{"formula": "Al1 As3 Mn3", "sg": "Cm", "xc": "r2SCAN+rVV10", "remark": "the magnetic order is undecided", "largest atomic moment [μB]": 4.05, "magnetisation [T]": 0.14, "size of the spin polarisation at Fermi level [%]": 30, "lead of parallel spins over the best other order [meV per magnetic atom]": -93}
{"formula": "(101) At6 Cd1 Fr2 Sr1 surface", "sg": "I4/m", "xc": "r2SCAN+rVV10", "remark": "perhaps lowered by a distortion", "surface energy [J/m2]": 0.22}
{"formula": "Cu1 Ni2 O3", "sg": "Ama2", "xc": "HSE06", "formation energy [eV/atom]": -1.18}
{"formula": "AuS (gold monosulfide)", "sg": "C2/m", "case": "non-spin-polarized", "xc": "r2SCAN+rVV10", "formation energy [eV/atom]": -0.08}
{"formula": "Ga2 Ni1 Ti1 V4", "sg": "P-4m2", "xc": "r2SCAN", "volume [Å³/atom]": 13.7}
{"formula": "Ag6 Au2 S1 Te3", "sg": "C2", "xc": "r2SCAN+rVV10", "formation energy [eV/atom]": -0.08}
{"formula": "Ca1 Cu3 Ni2 O12 W2", "sg": "Pn-3", "xc": "r2SCAN+U", "magnetisation with spins free to turn [T]": 0.00, "lead of the lowest order, collinear or not, over parallel spins [meV per magnetic atom]": 3}
{"formula": "nisbite (nickel diantimonide)", "case": "non-spin-polarized", "xc": "r2SCAN+rVV10", "density [g/cm³]": 8.02, "cohesive energy [eV/atom]": 3.71, "states at Fermi level [per eV per atom]": 0.41, "observed": "NiSb2 (marcasite, Pnnm): density = 7.984 g/cm³ (298 K)"}